Computed values

* W(CO)6 adsorbed on fluorinated bixbyite In2O3(111), with 3.4 bridging F per nm², coverage 0.56 per nm², intact: r2SCAN+rVV10 shortest bond from adsorbate O to surface In 2.60 Å, largest change in W-C bond length on adsorption -0.030 Å, largest change in C-O bond length on adsorption 0.013 Å
* bare Ir(111) slab, Cl atom (bonded to 3 Ir of the surface; one of 2 alike) of the adsorbed product of the step WCl4* → WCl3* + Cl* (earlier: WCl5 dissociates at its bond to Cl), adsorbate coverage of 0.98 per nm²: r2SCAN on r2SCAN+rVV10 geometries (remark: the product may have lower forms) Bader charge of Cl (ground state) -0.36 e, Bader charge of Cl (with the core hole, counting its charge) 0.02 e, adsorbate's gain of Bader electrons with the core hole (which overstates the charge transfer) 0.70
* bimolecular gas-phase exchange Ni(CH2CHCH2)2 + Ga(CH3)3 → Ni(CH2CHCH2)(CH3) + Ga(CH2CHCH2)(CH3)2: PBE0-D3(BJ)//ωB97X-D3(BJ) (remark: not checked against measurements) reaction enthalpy at 298 K 148.1 kJ/mol
* gaseous IrCp(CO)2, name: dicarbonyl(cyclopentadienyl)iridium: binary-encounter-Bethe (BEB) theory on G0W0 levels//ωB97X-D3(BJ) (remark: not checked against measurements) total electron-impact ionization cross section at 50 eV 22.9 Å², total electron-impact ionization cross section at 70 eV 24.4 Å², total electron-impact ionization cross section at 100 eV 24.0 Å², total electron-impact ionization cross section at 200 eV 19.4 Å², total electron-impact ionization cross section at 500 eV 11.6 Å², total electron-impact ionization cross section at 1000 eV 7.09 Å²
* 6-atom Bi cluster on the bare RuO2(110) surface, most favorable stacked or standing-up configuration: PBEsol (remark: the slab's magnetism may be an artefact) shortest Bi-Bi distance within the cluster 2.98 Å, shortest distance to a surface O atom 2.15 Å, net Bader charge on the cluster 2.51 e, net Hirshfeld spin moment on the cluster 0.0 μB, adhesion energy against the free cluster frozen in this shape (positive if bound) 7.50 eV
* Hf single atom + 21.8° 5/7 tilt GB (N-N bonds) in free-standing h-BN monolayer: RPBE on r2SCAN+rVV10 geometries (remark: not checked against measurements; the highest hop lies on one face, not in the crossing; assumes that the spin changes freely) barrier to pass through the sheet from its deepest site 4.67 eV
* mono-F-terminated Si(100)-(2×1) (one F bonded to each dimer atom), etch step F(g) → F (on its neighbour Si), with the surface's Si-Si parted (the first reaction of F• near the Ge-Si back bond of (*Si)2(*SiF)GeF; Ge in place of the reacting Si atom), surface unit cell of 1.18 nm²: RPBE//r2SCAN+rVV10 (remark: not checked against measurements) reaction energy (from the separated reactants to the product) -3.06 eV
* amorphous indium-zinc oxide (1:1 In:Zn), In atom (bonded to 6 O; 2.86 Å from the defect) at an O vacancy with one H 2.0 Å away (charge -1; as H on metal; the missing O was bonded to 3 In and 1 Zn; the metals nearest to the vacant site are Zn at 1.5 Å, In at 2.0 Å, In at 2.3 Å, In at 2.8 Å and In at 3.0 Å): LAK on r2SCAN geometries (remark: such values missed their lab check, which had only other elements; a learned potential made the glass; it may ionize in a larger cell; metals trap two of the electrons, and in HSE06 such forms are almost never as stable as charge +1) quadrupole coupling C_Q of ¹¹⁵In -165 MHz
* amorphous phase of SnO2, one Ar atom: r2SCAN on r2SCAN+rVV10 geometries (remark: not checked against measurements; a learned potential made the glass) solution energy at the lowest site (from the free gas, negative if bound, median over 5 cells) 2.18 eV
* InGaZnO4 (amorphous), Zn atom (bonded to 4 O; 3.35 Å from the defect) at interstitial H (charge +1; as a hydroxyl; nearest metals In at 2.5 Å, Zn at 2.5 Å, Zn at 2.5 Å, Ga at 2.8 Å and Zn at 3.1 Å): HSE06 on r2SCAN geometries (remark: such values missed their lab check; a learned potential made the glass) quadrupole coupling C_Q of ⁶⁷Zn -31.1 MHz
* Ga_Ti at the 90° head-to-tail (101) DW in tetragonal PbTiO3, charge: -1, defect position (nonpolar parent cell): (0.5, 0.5, 0.5), domain-wall area per defect: 89 Å²: r2SCAN on r2SCAN+rVV10 geometries (remark: not checked against measurements; the periodic cell distorts the wall's potential step; uncorrected for its images' field, which can attract the wall; a lower bound) highest overall climb for the wall to pass the defect (easier direction) 0.132 eV, highest overall climb for the wall to pass the defect (harder direction) 0.132 eV
* α-cristobalite SiO2(101) with a single-silanol density of 4.9 nm⁻², band of the O-H stretch of hydrogen-bonded OH bonded to Si (the higher in wavenumber of 2 such; one mode per cell) at the reacting site after the step O-MoCl4* + H2O → O-MoCl3(OH)* + HCl (earlier: MoCl5 binds at O-H and loses Cl as HCl), 1.6 nm² supercell: r2SCAN+rVV10 (remark: the product may have lower forms) mean length of the stretching bonds 0.969 Å, Cartesian force constant between the bond's two atoms (along the bond) 45.7 eV/Å², hydrogen-bond length from H to O 1.99 Å
* short-circuited W(110)/Pca2_1-Hf0.5Zr0.5O2(001)/W(110) heterostructure, 8 cation planes, ordered alloy film, bcc W strained in-plane to the film, monodomain with abrupt interfaces, P from cubic fluorite, top electrode's first atomic layer swapped entirely for Ti, up-polarized (toward the top interface): TASK on r2SCAN+rVV10 geometries (remark: the same calculation in HSE06 missed its lab check; a band edge is near the Fermi level in r2SCAN+rVV10, so carriers may spill into the film; electrons in the film probably pin an interface's barrier) electron barrier (interface that the polarization points away from) 1.65 eV, electron barrier (interface that the polarization points toward) 0.29 eV, hole barrier (interface that the polarization points away from) 3.67 eV, hole barrier (interface that the polarization points toward) 5.02 eV
* diamond (C), carbon self-interstitial, net magnetization 1 μB (q = -1), 0 μB (q = -2), metastable geometry for q = -2: DD-r2SCAN (remark: one charge would lose its carrier to a band; such values missed their lab check) emission width at 0 K (hole capture at charge -2) 0.18 eV
* amorphous Ga2O3, Ga atom (neighbours O at 1.81, 1.90, 1.92 and 2.03 Å; nearest metal Ga at 2.84 Å; 2.18 Å from the defect) at an O vacancy with one H 2.1 Å away (charge 0; as H on metal; the missing O was bonded to 2 Ga; the metals nearest to the vacant site are Ga at 1.2 Å, Ga at 2.2 Å, Ga at 3.2 Å, Ga at 3.5 Å and Ga at 3.5 Å): HSE06 on r2SCAN geometries (remark: a learned potential made the glass; this form is never the stable one in HSE06) net s spin on the atom (in its PAW sphere) 0.010 electrons, net p spin on the atom (in its PAW sphere) 0.016 electrons, net d spin on the atom (in its PAW sphere) 0.008 electrons
* AuAl2 in Fm-3m, no. 225, beryllium incorporated on the gold sublattice: r2SCAN Bader charge of Be -0.69 e, magnetic moment of Be 0 μB, relaxation volume -8.9 Å³, shortest Be-Al distance 2.51 Å